{"formula": "CaLa2O3Te", "sg": "C2/m", "xc": "r²SCAN", "electron effective mass [m₀]": 1.94}
{"formula": "AgAuCl4", "sg": "No. 15", "xc": "r²SCAN", "electron effective mass [m₀]": 1.22}
{"formula": "MoTe4I", "sg": "No. 2", "xc": "r²SCAN", "electron effective mass [m₀]": 0.41}
{"formula": "InTeBr", "sg": "No. 58", "xc": "r2SCAN+rVV10", "electron effective mass [m₀]": 0.25}
{"formula": "GaSiSe3", "sg": "No. 148", "xc": "r²SCAN", "electron effective mass [m₀]": 0.41}
{"formula": "K3OBr", "sg": "No. 221", "xc": "r2SCAN+rVV10", "electron effective mass [m₀]": 0.40}
{"formula": "Ca3GeSe4", "sg": "No. 31", "xc": "r2SCAN+rVV10", "electron effective mass [m₀]": 0.29}
{"formula": "MgIn2Te4", "sg": "No. 82", "xc": "r2SCAN+rVV10", "electron effective mass [m₀]": 0.21}